r2SCAN+rVV10 run on Y6PtAs2Te3 (space group C2/m) finished: 450 nm reflectance = 33 %, 550 nm reflectance = 27 %, 633 nm reflectance = 24 %, 650 nm reflectance = 24 %